First-principles data

HfSiN₂O (space group #4), substitutional indium on the silicon site, 1 out of 6 | PBE | substitution energy 5.4 eV
alpha-Si3N4 (space group P31c), Ce substituting for Si (site 2 of 2), 1 in 12 | r2SCAN+rVV10 (remark: doubtful: it includes the strain energy of another functional's geometry) | substitution energy 2.7 eV
SnSi₅C₆ (space group #156), substitutional indium on the tin site, 1 out of 4 | SevenNet-l3i5 (machine-learned potential) | substitution energy 0.5 eV
Nb₂TiC₃ (space group #12), substitutional silicon on the carbon site (site 1 of 2), 1 out of 15 | PBE | substitution energy 3.0 eV
ordered Hg₀.₅Zn₀.₅Se (space group #160), substitutional aluminum on the mercury site, -1% (0001) biaxial strain ({111} of the parent cubic lattice), 1 out of 7 replaced | LDA (remark: doubtful: it includes the strain energy of another functional's geometry) | substitution energy -0.9 eV
TiNbH4 (space group R-3m), Mo substituting for Ti, 1 in 4 | optB88-vdW (remark: doubtful: it includes the strain energy of another functional's geometry) | substitution energy 1.7 eV
orthorhombic magnesium silicon nitride, substitutional carbon on the nitrogen site (site 1 of 2), 1 out of 16 | MACE-MPA-0 (machine-learned potential) | substitution energy 3.2 eV
Ge₂Si (space group #119), substitutional antimony on the germanium site (next to 4 Ge), 1 out of 20 | PET-OMAD-S (machine-learned potential) | substitution energy 0.7 eV